Simulation summary

## an O vacancy with 2 N in place of 2 O beside it near the interface of amorphous Al2O3 on β-Ga2O3(-201), 1.1 Å into the β-Ga2O3 from interface 1
HSE06 results
remark: one site in one model; the defect moves or rebonds away from this site; includes a wider rearrangement of the stack; this method missed its lab check
transition level above valence band of β-Ga2O3 (+1/0): 2.52 eV